First-principles data

With DFT-r2SCAN, we obtain for Pd9AuGa2 [P4/mmm] an elastic stiffness constant C11 of 203 GPa, an elastic stiffness constant C12 of 157 GPa, an elastic stiffness constant C13 of 168 GPa, an elastic stiffness constant C33 of 202 GPa, an elastic stiffness constant C44 of 68.9 GPa and an elastic stiffness constant C66 of 58.5 GPa.
Calculations on monoclinic FO5V3 [Pc] with r2SCAN+U yield an elastic stiffness constant C46 of 2.3 GPa.
With DFT-r2SCAN, we obtain for tetragonal Ta-Mn compound Ta5Mn3 [P4/mmm] an elastic stiffness constant C11 of 449 GPa, an elastic stiffness constant C12 of 120 GPa, an elastic stiffness constant C13 of 155 GPa, an elastic stiffness constant C33 of 405 GPa, an elastic stiffness constant C44 of 103 GPa and an elastic stiffness constant C66 of 91.8 GPa.
Calculations on monoclinic zirconium niobium carbide (Zr2Nb2C3) [C2/m] with DFT-r2SCAN yield an elastic stiffness constant C11 of 358 GPa, an elastic stiffness constant C12 of 117 GPa, an elastic stiffness constant C13 of 135 GPa, an elastic stiffness constant C22 of 405 GPa, an elastic stiffness constant C23 of 95.7 GPa and an elastic stiffness constant C33 of 408 GPa.